Calculations on Bi at the Σ7 (321)[-111] symmetric tilt grain boundary in bcc Mo (solute swapped for a Mo atom 2.3 Å from the plane of the boundary, one per 0.93 nm² of boundary area) with DFT (r2SCAN) (remark: this method missed its lab check) yield a segregation energy from a substitutional site in bulk Mo (negative if bound) of -1.06 eV.